Calculated properties

HfZrO4 in Pc, C_O–Sr_Hf pair, polar orthorhombic phase, Hf and Zr in alternate (001) planes, charge -1, spin 1/2, on the O site with 2 Hf and 1 Zr at a mean 2.11 Å, about C1 symmetry, nucleus: Sr with 7 O at 2.36 to 3.06 Å and 1 C at 2.61 Å, part of the defect, 2.61 Å from the atom with the most spin by r2SCAN on HSE06 geometries (remark: the isotropic part lacks core polarization) → isotropic HFC of ⁸⁷Sr 4.90 MHz, axial hyperfine constant b(⁸⁷Sr) (with A∥ = a + 2b) -0.78 MHz